Calculated properties

ZnHgMg₂Te₄ (space group Cm, No. 8) was studied in LDA, where its orientationally averaged effective hole mass (harmonic average) equals 0.280 m₀.

Within r2SCAN, Rh₂FeGe (space group Fm-3m, No. 225) is found to have a ΔEf of -0.3 eV atom⁻¹.